Simulation summary

compound, space group, case, functional, calculated smallest direct gap [eV], expt.
B4 magnesium selenide, -, -, GW (G0W0 from PBE), 4.142, "MgSe (zinc blende, F-43m): band gap 4.05 eV (300 K)"
B2AsSb, P-4m2, +3% (100) biaxial strain, HSE06@PBE, 1.167, -
LiF, Fm-3m, +1.5% uniaxial strain along [001], PBEsol, 8.947, unstrained LiF (Fm-3m): band gap 13.6 eV (direct)
wurtzite cadmium sulfide, P6_3mc, at a pressure of 2 GPa, WC, 1.116, "CdS (hexagonal, P63mc) at ambient pressure: band gap 2.42 eV"
T2-MgAl2C2, -, "under uniaxial strain of -3% in the [11-20] direction, other dimensions fixed", WC, 2.815, -
zinc-blende ZnSe, F-43m, -, HSE06, 2.523, "band gap 2.58 eV (298 K, direct)"
wurtzite aluminum nitride, P6_3mc, +2% (0001) biaxial strain, HSE06, 5.057, "unstrained AlN (wurtzite, P63mc): band gap 6.2 eV (300 K, direct)"
zinc-blende aluminum arsenide, -, uniaxially strained by +0.8% along [001], GW (G0W0 from PBE), 2.910, "unstrained AlAs (F-43m): smallest direct gap 3.02 eV (298 K, at zone centre)"
wurtzite silicon carbide, -, +1% (10-10) biaxial strain, HSE06@PBE, 5.032, "unstrained SiC (3C, F-43m): smallest direct gap 6.0 eV (298 K)"
rock-salt NaCl, Fm-3m, -, LDA, 5.043, "band gap 8.8 eV (single crystal, approximate, from Wannier-Mott exciton series limit)"
ordered AlAs0.5Sb0.5, P-4m2, "+1.5% biaxial strain in (001), no Poisson relaxation", GW (G0W0 from PBE), 1.282, -
2H-LiNbS2, -, at a pressure of 6 GPa, PBE0@PBE, 2.794, -